We ran r2SCAN molecular dynamics on the recoil ejection of HfCl from the surface of hydroxylated monoclinic HfO2(001), with 7.6 bridging OH per nm², then modified (OH replaced by Cl: 0.9 per nm²) (kick along the outward normal to the group HfCl as a whole with ligands that it shared with its neighbours, which has 5 Hf-O and 1 Cl-Hf bonds to the surface and whose Hf lies 1.80 Å below the highest atom, 1.06 nm² cell at 0 K) (remark: not checked against measurements) and found that its estimated final outward KE of escaped HfClO(OH) following a recoil of 19.41 eV is 3.81 eV, its estimated final outward KE of escaped HfClO(OH) following a recoil of 22.05 eV is 6.83 eV and its estimated final outward KE of escaped HfClO(OH) following a recoil of 28.47 eV is 13.19 eV.